compound & symmetry & system & functional & remark & E_surf with the bulk solid and H2 molecules as reference states [J/m^2] \\
\hline
ordered Si0.5Ge0.5 (001) & Pmma, orthorhombic & 16.8 Å film, hydrogen-capped & vdW-DF2 & doubtful: it includes the strain energy of another functional's geometry & 0.585 \\
diamond cubic silicon (111) & - & 9.5 Å film, hydrogen-capped & PET-MAD-S 1.6 (machine-learned potential) & - & 0.202 \\
R8 germanium (10-10) & - & 3.6 Å film, hydrogen-capped & PET-OMat-S (machine-learned potential) & - & 0.185 \\
ordered Sn0.75Ge0.25 (11-20) & P3m1, trigonal & 6.8 Å film, hydrogen-capped & DFT (PBE) & - & 0.398 \\
SnGeSi4 (010) & Cm, monoclinic & 6.0 Å film, hydrogen-capped & PET-OMAD-S (machine-learned potential) & - & 0.193 \\
ordered Sn0.25Si0.25Ge0.5 (11-20) & P3m1, trigonal & 8.2 Å film, hydrogen-capped & DFT (r2SCAN) & doubtful: it includes the strain energy of another functional's geometry & 0.279 \\
ordered Ge0.75Si0.25 (11-20) & R3m, rhombohedral & 9.9 Å film, hydrogen-capped & DFT (r2SCAN) & - & 0.292 \\
ordered Sn0.25Ge0.75 (11-20) & R3m, rhombohedral & 8.3 Å film, hydrogen-capped & PBE+D3 & doubtful: it includes the strain energy of another functional's geometry & 0.462 \\
GeSi5 (010) & Imm2, orthorhombic & 11.7 Å film, hydrogen-capped & PET-MAD-S 1.6 (machine-learned potential) & - & 0.241 \\
4H-silicon carbide (10-10) & - & 10.7 Å film, hydrogen-capped & PET-MAD-S 1.6+D3(BJ) (machine-learned potential) & - & 0.297 \\
ordered Sn0.5Ge0.5 (0001) & P-6m2, hexagonal & 14.4 Å film, hydrogen-capped & DFT (PBEsol) & doubtful: it includes the strain energy of another functional's geometry & 0.404 \\
SiSn & Pmma & (001) surface, 6.0 Å film, hydrogen-capped & DFT (PBEsol) & - & 0.815 \\